Calculated properties

formula, system, theory, remark, intrinsic coercive field from the path's steepest slope (forward) [MV/cm], intrinsic coercive field from the path's steepest slope (backward) [MV/cm]
w-GaN:Er with Er at 8.33% of cation sites, "fully relaxed, one Ga₄₄Er₄N₄₈ SQS, uniform switching through the layered hexagonal (P6_3/mmc) structure", DFT (LDA), the same calculation in r2SCAN+rVV10 missed its lab check; real films switch at far lower fields, 36.2, 36.3
Fe-doped polar orthorhombic Hf₀.₅Zr₀.₅O₂ (Pca2₁) with Fe on 6.25% of cation sites and charge-compensating vacancies on 1.56% of O sites, "σ = 0, Hf₁₅Zr₁₅Fe₂O₆₃ SQS (one configuration), homogeneous P reversal through P4_2/nmc", DFT (r2SCAN), the same calculation in r2SCAN+rVV10 missed its lab check; the tetragonal structure is distorted; real films switch at far lower fields, 11.9, 10.7
"Mg,O-codoped wurtzite AlN with 2.08% of the cation sites occupied by Mg and 2.08% of the anion sites by O", "fully relaxed, one Al₄₇MgN₄₇O SQS, uniform switching through the layered hexagonal (P6_3/mmc) structure", DFT (LDA), the same calculation in r2SCAN+rVV10 missed its lab check; real films switch at far lower fields, 27.1, 27.0
Mg-doped polar orthorhombic ZrO₂ (Pca2₁) with Mg on 3.12% of cation sites and charge-compensating vacancies on 1.56% of O sites, "(001) film, -1% biaxial strain, Zr₃₁MgO₆₃ SQS cell, homogeneous polarization switching via the tetragonal phase", DFT (LDA), the same calculation in r2SCAN+rVV10 missed its lab check; real films switch at far lower fields, 8.0, 7.0
polar orthorhombic (Pca21) Hf₀.₂₅Zr₀.₇₅O₂ with Ce on 6.25% of the cation sites, "unstressed, a single quasi-random Zr₂₃Hf₇Ce₂O₆₄ supercell, uniform P reversal in which polar and spacer layers trade places", DFT (r2SCAN), the same calculation in r2SCAN+rVV10 missed its lab check; another path to the same state is lower; real films switch at far lower fields, 12.4, 12.7
"Al₀.₇₅Sc₀.₂₅N (wurtzite), Zr content 12.5% of cation sites, compensating cation vacancies 4.17% of cation sites", "fully relaxed, one Al₂₈Sc₁₂Zr₆N₄₈ SQS, uniform switching through the layered hexagonal (P6_3/mmc) structure", DFT (r2SCAN), the same calculation in r2SCAN+rVV10 missed its lab check; real films switch at far lower fields, 10.9, 10.1
w-Al₀.₇₅Sc₀.₂₅N:La with La at 16.7% of cation sites, "Al₂₈Sc₁₂La₈N₄₈ SQS (one configuration), (0001) film strained biaxially by +2%, homogeneous +P to -P or reverse switching through the layered hexagonal structure", r²SCAN+rVV10, this method missed its lab check; real films switch at far lower fields, 21.0, 22.0
orthorhombic Pca2_1 ZrO₂ with La and Gd on 3.12% and 3.12% of the cation sites and compensating V_O on 1.56% of the O sites, "σ = 0, Zr₃₀LaGdO₆₃ SQS (one configuration), homogeneous P reversal through P4_2/nmc", DFT (r2SCAN), the same calculation in r2SCAN+rVV10 missed its lab check; real films switch at far lower fields, 7.9, 4.1
wurtzite AlN with Mg on 16.7% of the cation sites and Ta on 8.33% of the cation sites, "(0001) film at -2% biaxial strain, one quasi-random Al36Mg8Ta4N48 cell, uniform polarization reversal through the layered hexagonal structure", r²SCAN+rVV10, this method missed its lab check; real films switch at far lower fields, 39.8, 38.3
Ba-doped polar orthorhombic ZrO₂ (Pca2₁) with Ba on 3.12% of cation sites and charge-compensating vacancies on 1.56% of O sites, "uniform cation-plane-crossing switching path through Pbcm (oxygen crosses), (111) film, ε_biax = +1%, one quasirandom Zr₃₁BaO₆₃ cell", DFT-PBEsol, the same calculation in r2SCAN+rVV10 missed its lab check; real films switch at far lower fields, 16.3, 14.8
polar orthorhombic (Pca21) Hf0.5Zr0.5O2 with La on 6.25% of the cation sites and compensating vacancies on 1.56% of the O sites, "(001) film at +1% biaxial strain, one quasi-random Hf15Zr15La2O63 cell, uniform polarization reversal through the tetragonal structure", r²SCAN+rVV10, "this method missed its lab check; the tetragonal structure is no minimum here, so the path may pass by others; real films switch at far lower fields", 10.5, 6.3
w-GaN:In with In at 33.3% of cation sites, "Ga₃₂In₁₆N₄₈ SQS (one configuration), (0001) film strained biaxially by -2%, homogeneous +P to -P or reverse switching through the layered hexagonal structure", DFT-PBEsol, the same calculation in r2SCAN+rVV10 missed its lab check; real films switch at far lower fields, 47.6, 48.2
polar orthorhombic (Pca21) HfO₂ with Ce on 18.8% of the cation sites, "σ = 0, Hf₂₆Ce₆O₆₄ SQS (one configuration), homogeneous P reversal through Pbcm, O anions traversing the metal planes", DFT (LDA), the same calculation in r2SCAN+rVV10 missed its lab check; real films switch at far lower fields, 16.3, 15.4
"polar orthorhombic (Pca21) HfO2 with La on 6.25% of the cation sites, Y on 6.25% of the cation sites and compensating vacancies on 3.12% of the O sites", "stress-free, one quasi-random Hf28La2Y2O62 cell, uniform polarization reversal with oxygen crossing the cation planes, through Pbcm", DFT (LDA), the same calculation in r2SCAN+rVV10 missed its lab check; real films switch at far lower fields, 27.3, 17.6
polar orthorhombic (Pca21) HfO₂ with Si on 6.25% of the cation sites, "(111) film, -2% biaxial strain, Hf₃₀Si₂O₆₄ SQS cell, homogeneous polarization switching via the tetragonal phase", DFT-PBEsol, the same calculation in r2SCAN+rVV10 missed its lab check; the tetragonal structure is distorted; real films switch at far lower fields, 12.4, 12.9
polar o-phase (Pca21) HfO₂ containing uncompensated O vacancies at a site concentration of 1.56%, "(111) film at +2% biaxial strain, Hf32O63 cell, uniform polarization reversal through the tetragonal structure", DFT (LDA), the same calculation in r2SCAN+rVV10 missed its lab check; real films switch at far lower fields, 15.9, 16.0
"polar orthorhombic (Pca21) HfO2 with La on 3.12% of the cation sites, Sc on 3.12% of the cation sites and compensating vacancies on 1.56% of the O sites", "stress-free, one quasi-random Hf30LaScO63 cell, uniform polarization reversal with the polar and spacer layers swapping roles", r²SCAN+rVV10, this method missed its lab check; another path to the same state is lower; real films switch at far lower fields, 17.5, 15.4
Sc-doped polar orthorhombic Hf₀.₅Zr₀.₅O₂ (Pca2₁) with Sc on 6.25% of cation sites and charge-compensating vacancies on 1.56% of O sites, "(001) film, +1% biaxial strain, Hf₁₅Zr₁₅Sc₂O₆₃ SQS cell, homogeneous polarization switching via the tetragonal phase", r²SCAN+rVV10, this method missed its lab check; real films switch at far lower fields, 11.0, 10.6
polar orthorhombic (Pca21) HfO2 with La on 6.25% of the cation sites and W on 3.12% of the cation sites, "stress-free, one quasi-random Hf29La2WO64 cell, uniform polarization reversal through the tetragonal structure", DFT (r2SCAN), the same calculation in r2SCAN+rVV10 missed its lab check; real films switch at far lower fields, 11.0, 11.9
charge-compensated Mo-doped polar orthorhombic HfO₂ (Pca2_1) with Mo on 6.25% and vacancies on 3.12% of the cation sites, "σ = 0, Hf₂₉Mo₂O₆₄ SQS (one configuration), homogeneous P reversal through Pbcm, O anions traversing the metal planes", DFT (r2SCAN), the same calculation in r2SCAN+rVV10 missed its lab check; real films switch at far lower fields, 19.5, 23.7
polar orthorhombic (Pca21) Hf₀.₅Zr₀.₅O₂ with Ce on 12.5% of the cation sites, "σ = 0, Hf₁₄Zr₁₄Ce₄O₆₄ SQS (one configuration), homogeneous P reversal through Pbcm, O anions traversing the metal planes", DFT-PBEsol, the same calculation in r2SCAN+rVV10 missed its lab check; real films switch at far lower fields, 15.0, 15.0
"HfO₂ (polar orthorhombic, No. 29) doped with La on 3.12% of cation sites and F on 1.56% of anion sites", "σ = 0, Hf₃₁LaO₆₃F SQS (one configuration), homogeneous P reversal through Pbcm, O anions traversing the metal planes", DFT (r2SCAN), the same calculation in r2SCAN+rVV10 missed its lab check; real films switch at far lower fields, 17.7, 17.7
wurtzite GaN co-doped with Sr (12.5% of cation sites) and Ti (12.5% of cation sites), "fully relaxed, one Ga₃₆Sr₆Ti₆N₄₈ SQS, uniform switching through the layered hexagonal (P6_3/mmc) structure", DFT (LDA), the same calculation in r2SCAN+rVV10 missed its lab check; real films switch at far lower fields, 35.1, 31.7
"ZrO₂ (polar orthorhombic, No. 29) doped with La and Nb on 3.12% and 3.12% of the cation sites respectively", "σ = 0, Zr₃₀LaNbO₆₄ SQS (one configuration), homogeneous P reversal through P4_2/nmc", DFT (LDA), the same calculation in r2SCAN+rVV10 missed its lab check; real films switch at far lower fields, 9.7, 9.9